{"compound": "tetragonal Ti-Al compound TiAl", "space_group": "No. 123", "system": "V_Al–C complex, C adjacent to 4 Ti and 1 Al", "method": "r²SCAN", "remark": "run without spin, though r2SCAN would give the crystal moments", "shortest C-Ti interatomic distance [angstrom]": 2.04, "shortest C-Al interatomic distance [angstrom]": 2.04, "distance from C to the nearest occupied ideal Ti lattice site [angstrom]": 1.99, "C displacement from the center of the nearest Al vacancy [angstrom]": 2.1}